- RbK4F5, (110) film, about 11 Å thick ({321} on the underlying cubic axes), with Tl for the outermost K: HSE computed minimum direct band gap 5.907 eV